Relaxed structures from a DFT study of the etch step (*O)3SiF + HF(g) + NH3(g) → (*O)2SiF2 + *OH + NH3(g) (HF breaking the Si-O back bond, with NH3 as the proton's relay) on α-cristobalite SiO2(101) with 4.9 NH2 per nm²

They can include metastable forms, forms that only their symmetry keeps from distorting, and reference structures, such as a clean host or a free molecule. Many lattices were held, and may come from another functional. Learned potentials proposed many of the starting structures, and made any amorphous part.

A slab (2 F, 26 H, 8 N, 56 O and 32 Si atoms), relaxed in r2SCAN+rVV10 with the first 40 atoms held:
124
Lattice="12.8567 0 0 -2.0524 12.6918 0 0 0 25" pbc="T T F"
H 7.08 2.814 6
H 3.353 5.987 6
H -0.375 9.16 6
H 8.755 12.333 6
H 1.73 0.184 6.474
H 10.859 3.357 6.474
H 7.132 6.53 6.474
H 3.405 9.703 6.474
O 5.86 1.102 7.332
O 2.133 4.275 7.332
O 11.262 7.448 7.332
O 7.535 10.621 7.332
Si 6.589 2.542 7.355
Si 2.862 5.715 7.355
Si -0.866 8.888 7.355
Si 8.264 12.061 7.355
Si 2.254 0.295 7.843
O 9.267 0.518 7.774
Si 11.383 3.467 7.843
O 5.539 3.691 7.774
Si 7.656 6.64 7.843
O 1.812 6.864 7.774
Si 3.929 9.813 7.843
O 10.941 10.037 7.774
O 0 2.816 7.898
O 9.129 5.989 7.898
O 5.402 9.162 7.898
O 1.675 12.335 7.898
Si 5.232 0.017 8.345
O 2.383 1.84 8.29
Si 1.505 3.19 8.345
O 11.512 5.013 8.29
Si 10.634 6.363 8.345
O 7.785 8.186 8.29
Si 6.907 9.536 8.345
O 4.058 11.358 8.29
O 7.806 2.577 8.414
O 4.078 5.75 8.414
O 0.351 8.923 8.414
O 9.481 12.096 8.414
Si 9.104 1.722 8.841
Si 1.65 8.068 8.847
O 10.41 2.672 8.869
Si 5.376 4.892 8.85
O 6.681 5.847 8.867
O 2.956 9.02 8.867
Si 10.779 11.237 8.853
O -0.773 12.193 8.867
O 5.275 0.647 9.831
O 1.536 3.82 9.83
O 10.683 6.99 9.834
O 6.919 10.162 9.834
O 8.884 1.136 10.329
O 5.175 4.311 10.344
O 1.448 7.491 10.338
O 10.576 10.661 10.349
Si 4.674 0.388 11.305
O 0.217 2.106 11.318
Si 0.973 3.536 11.311
O 9.304 5.285 11.255
Si 10.07 6.711 11.3
O 5.591 8.464 11.346
Si 6.369 9.879 11.319
O 1.882 11.647 11.313
O 3.633 1.557 11.679
O -0.076 4.697 11.714
O 9.034 7.89 11.674
O 5.325 11.05 11.735
Si 9.511 1.302 11.807
Si 5.751 4.451 11.849
Si 2.025 7.644 11.841
Si -1.678 10.79 11.848
O 10.969 0.626 11.88
O 3.495 6.982 11.943
O -0.198 10.161 11.918
O 7.234 3.816 11.952
O 9.65 2.852 12.243
Si 8.759 4.205 12.339
O 5.866 5.996 12.313
O 2.158 9.186 12.311
O -1.583 12.337 12.321
O 5.899 0.439 12.38
Si 12.475 1.018 12.36
O 2.177 3.588 12.384
O 11.251 6.715 12.412
Si 5.008 7.368 12.391
O 7.587 9.928 12.373
Si 1.308 10.569 12.387
O 8.51 0.536 12.829
Si 3.461 2.696 12.836
Si -0.278 5.876 12.803
O 1.011 6.859 12.825
Si 8.878 9.044 12.812
Si 5.159 12.279 12.756
O 4.789 3.631 12.855
O 10.204 9.974 12.854
N -0.263 1.676 13.929
N 1.467 11.231 13.926
N 8.868 4.748 13.955
N 5.2 7.992 13.968
H 12.202 2.602 14.073
H 8.539 5.692 14.147
H 1.416 12.225 14.118
H 6.432 2.239 14.152
H 4.844 8.924 14.15
F 4.972 11.709 14.223
H 9.803 4.656 14.342
N -0.546 5.17 14.345
N 8.623 8.35 14.344
N 3.247 1.988 14.357
H 2.285 1.759 14.585
H 7.648 8.237 14.603
H 12.348 1.08 14.708
H 4.961 7.383 14.741
H 0.273 4.729 14.753
H 1.512 10.676 14.764
H 7.514 3.242 14.86
H -0.937 5.798 15.039
N 6.806 2.529 15.053
H 9.163 8.693 15.125
H 3.713 2.428 15.154
H 7.269 1.724 15.461
H 5.681 3.027 15.842
F 4.837 3.349 16.329

A slab (2 F, 23 H, 7 N, 56 O and 32 Si atoms), relaxed in r2SCAN+rVV10 with the first 40 atoms held:
120
Lattice="12.8567 0 0 -2.0524 12.6918 0 0 0 25" pbc="T T F"
H 7.08 2.814 6
H 3.353 5.987 6
H -0.375 9.16 6
H 8.755 12.333 6
H 1.73 0.184 6.474
H 10.859 3.357 6.474
H 7.132 6.53 6.474
H 3.405 9.703 6.474
O 5.86 1.102 7.332
O 2.133 4.275 7.332
O 11.262 7.448 7.332
O 7.535 10.621 7.332
Si 6.589 2.542 7.355
Si 2.862 5.715 7.355
Si -0.866 8.888 7.355
Si 8.264 12.061 7.355
Si 2.254 0.295 7.843
O 9.267 0.518 7.774
Si 11.383 3.467 7.843
O 5.539 3.691 7.774
Si 7.656 6.64 7.843
O 1.812 6.864 7.774
Si 3.929 9.813 7.843
O 10.941 10.037 7.774
O 0 2.816 7.898
O 9.129 5.989 7.898
O 5.402 9.162 7.898
O 1.675 12.335 7.898
Si 5.232 0.017 8.345
O 2.383 1.84 8.29
Si 1.505 3.19 8.345
O 11.512 5.013 8.29
Si 10.634 6.363 8.345
O 7.785 8.186 8.29
Si 6.907 9.536 8.345
O 4.058 11.358 8.29
O 7.806 2.577 8.414
O 4.078 5.75 8.414
O 0.351 8.923 8.414
O 9.481 12.096 8.414
Si 9.104 1.719 8.849
O 10.408 2.673 8.865
Si 5.377 4.892 8.852
O 6.682 5.846 8.866
Si 1.648 8.065 8.853
O 2.956 9.024 8.876
Si 10.778 11.238 8.85
O -0.77 12.189 8.867
O 5.278 0.64 9.836
O 1.54 3.824 9.825
O 10.668 7.002 9.823
O 6.92 10.161 9.83
O 8.9 1.142 10.343
O 5.173 4.315 10.347
O 10.566 10.669 10.346
O 1.441 7.502 10.353
Si 4.651 0.442 11.304
O 0.125 2.182 11.314
Si 0.916 3.593 11.291
O 9.23 5.398 11.327
Si 10.05 6.793 11.294
O 5.678 8.343 11.278
Si 6.325 9.835 11.293
H 4.265 10.663 11.407
O 1.971 11.646 11.381
O 3.525 1.567 11.58
O -0.099 4.804 11.618
O 9.051 8.016 11.622
O 5.154 10.886 11.71
Si 9.479 1.356 11.835
Si -1.705 10.853 11.844
Si 5.73 4.415 11.864
Si 2.01 7.654 11.861
O -0.22 10.22 11.919
O 10.926 0.666 11.989
O 7.216 3.789 11.966
O 3.488 7.011 11.951
O 9.628 2.923 12.216
O 2.126 9.205 12.318
O -1.597 12.409 12.272
O 5.81 0.633 12.411
Si 12.449 1.084 12.381
O 2.107 3.602 12.386
Si 8.725 4.263 12.365
O 5.814 5.942 12.388
O 11.25 6.791 12.377
Si 5.021 7.349 12.379
O 7.517 9.983 12.369
Si 1.283 10.593 12.418
Si 3.388 2.683 12.766
O 4.733 3.583 12.826
Si -0.302 5.916 12.786
Si 8.839 9.132 12.787
O 8.467 0.637 12.871
O 1.013 6.866 12.867
O 10.155 10.08 12.865
Si 6.994 0.522 13.469
N -0.185 1.74 13.94
N 8.92 4.885 13.941
N 5.215 8.069 13.917
H 4.937 9.041 14.012
N 1.406 11.253 13.965
H -0.365 2.735 14.068
H 8.731 5.875 14.082
H 1.304 12.254 14.108
N 3.167 1.919 14.271
N -0.56 5.16 14.291
N 8.588 8.38 14.295
F 4.83 11.915 14.354
F 6.802 1.715 14.502
H 11.319 5.047 14.544
H 2.199 1.815 14.563
H 7.612 8.284 14.56
H 12.309 1.22 14.728
H 8.535 4.347 14.707
H 4.886 7.548 14.718
H 1.148 10.73 14.787
H 3.768 2.18 15.039
H -0.006 5.448 15.084
H 9.153 8.665 15.081

A slab (2 F, 23 H, 7 N, 56 O and 32 Si atoms), relaxed in r2SCAN+rVV10 with the first 40 atoms held:
120
Lattice="12.8567 0 0 -2.0524 12.6918 0 0 0 25" pbc="T T F"
H 7.08 2.814 6
H 3.353 5.987 6
H -0.375 9.16 6
H 8.755 12.333 6
H 1.73 0.184 6.474
H 10.859 3.357 6.474
H 7.132 6.53 6.474
H 3.405 9.703 6.474
O 5.86 1.102 7.332
O 2.133 4.275 7.332
O 11.262 7.448 7.332
O 7.535 10.621 7.332
Si 6.589 2.542 7.355
Si 2.862 5.715 7.355
Si -0.866 8.888 7.355
Si 8.264 12.061 7.355
Si 2.254 0.295 7.843
O 9.267 0.518 7.774
Si 11.383 3.467 7.843
O 5.539 3.691 7.774
Si 7.656 6.64 7.843
O 1.812 6.864 7.774
Si 3.929 9.813 7.843
O 10.941 10.037 7.774
O 0 2.816 7.898
O 9.129 5.989 7.898
O 5.402 9.162 7.898
O 1.675 12.335 7.898
Si 5.232 0.017 8.345
O 2.383 1.84 8.29
Si 1.505 3.19 8.345
O 11.512 5.013 8.29
Si 10.634 6.363 8.345
O 7.785 8.186 8.29
Si 6.907 9.536 8.345
O 4.058 11.358 8.29
O 7.806 2.577 8.414
O 4.078 5.75 8.414
O 0.351 8.923 8.414
O 9.481 12.096 8.414
Si 5.378 4.894 8.845
Si 1.65 8.065 8.848
Si 9.102 1.716 8.859
O 10.409 2.668 8.869
O 6.681 5.851 8.867
O 2.954 9.022 8.868
Si 10.783 11.238 8.852
O -0.771 12.195 8.868
O 5.227 0.68 9.807
O 1.573 3.827 9.821
O 10.708 6.981 9.83
O 6.853 10.216 9.817
O 5.197 4.308 10.34
O 1.458 7.477 10.338
O 8.888 1.158 10.37
O 10.615 10.656 10.351
Si 4.746 0.531 11.335
O 0.249 2.133 11.316
Si 0.984 3.573 11.297
O 9.346 5.272 11.283
Si 10.143 6.681 11.305
Si 6.486 9.873 11.347
O 5.731 8.447 11.367
O -0.062 4.752 11.633
O 2.22 11.709 11.602
O 3.572 1.601 11.651
O 9.106 7.842 11.7
Si 9.542 1.315 11.846
Si 5.78 4.444 11.84
Si 2.089 7.631 11.819
O -0.058 10.291 11.832
Si -1.584 10.817 11.824
O 11.007 0.656 11.872
O 7.251 3.754 11.939
O 3.577 6.993 11.868
H 6.503 1.682 12.115
O 5.512 10.977 12.059
O 7.834 9.961 12.216
O 6.021 0.863 12.289
O 9.645 2.858 12.301
O 5.933 5.981 12.308
O 2.235 9.178 12.258
O -1.573 12.353 12.314
Si 12.511 1.05 12.363
O 2.165 3.656 12.395
Si 8.769 4.217 12.365
O 11.333 6.719 12.395
Si 5.078 7.356 12.37
Si 1.42 10.577 12.437
Si 3.437 2.746 12.818
O 4.795 3.643 12.832
Si -0.2 5.875 12.8
O 1.117 6.827 12.839
Si 9.032 9.04 12.788
O 10.403 9.904 12.848
O 8.605 0.582 12.955
Si 5.815 11.906 13.343
N -0.202 1.711 13.921
N 8.922 4.911 13.909
H 8.771 5.909 14.028
N 5.222 7.958 13.963
N 1.319 11.105 14.046
H -0.362 2.707 14.056
H 4.782 8.848 14.164
N -0.426 5.156 14.323
N 8.694 8.4 14.331
F 4.523 12.036 14.251
N 3.176 2.177 14.388
F 6.771 11.164 14.374
H 2.282 1.722 14.539
H 7.701 8.33 14.539
H 2.148 11.515 14.454
H 12.324 1.186 14.718
H 8.582 4.405 14.714
H 11.482 5.12 14.674
H 5.021 7.311 14.715
H 0.82 10.553 14.727
H 3.918 1.667 14.845
H 0.252 5.282 15.057
H 9.175 8.815 15.116
